First-principles data

Q: What does PBEsol+DMFT at 600 K give for Sr3Mn2O7 in I4/mmm (double counting: following, bands: pbesol, kelvin: 600)?
A: The magnetic-ion character at the poorer band edge in DMFT, set to 0 if gapless or if a wide band determines the gap is 59 %.

Task: estimate the r2SCAN meta-GGA result for Ba2CdRuO6 in Fm-3m.
Answer: modulus of rigidity 52 GPa and Young's modulus of elasticity 139 GPa

Task: estimate the r2SCAN meta-GGA result for Mn4FeGe3 in P-31m.
Answer: modulus of rigidity 60 GPa and Young's modulus of elasticity 152 GPa

Q: What does r2SCAN meta-GGA give for a (10-10)-oriented NbLi2H6 surface in #189?
A: The surface energy σ is 0.42 J/m².

Task: estimate the r2SCAN+rVV10 result for InAg2BSe4 in #82.
Answer: calculated VBM–CBM gap 0.95 eV

Task: estimate the r2SCAN meta-GGA result for CdAg2SiTeS3 in #8.
Answer: modulus of rigidity 16 GPa and Young's modulus of elasticity 44 GPa

Q: What does HSE06 hybrid DFT give for Al2InN3 in #36?
A: The enthalpy of formation is -0.97 eV/atom.

Q: What does r2SCAN+U give for V2Si2O7 in #2?
A: The mean atomic volume is 10.8 A^3/atom.